First-principles data

We ran r2SCAN+rVV10 on a scandium atom occupying a magnesium lattice site in wolframite-type MgWO$_4$ (space group P2/c) (substitution level 1/4) and found that its net spin magnetization integrated over the cell is 1 Bohr magnetons and its maximum atom-resolved spin moment is 0.268 Bohr magnetons. We ran GAM on a manganese atom occupying a cobalt lattice site (site 1 of 2) in hexagonal Ru$_7$Co$_3$ (space group P$\bar{6}$m2) (dopant: Mn, 16.7%) (remark: doubtful) and found that its net spin magnetization integrated over the cell is 10.52 Bohr magnetons. When a neutral cadmium vacancy (site 1 of 2) in hexagonal CdO (space group P6$_3$mc) (32-atom supercell) is calculated with DFT-HSE06 (remark: doubtful), the net spin magnetization integrated over the cell is 2 Bohr magnetons. We ran DFT-r2SCAN on Pb substituting for In (site 2 of 3) in Sc5In3N8 (space group P4mm) (8.33% Pb) (remark: doubtful) and found that its net spin magnetization integrated over the cell is 0.474 Bohr magnetons and its maximum atom-resolved spin moment is 0.078 Bohr magnetons.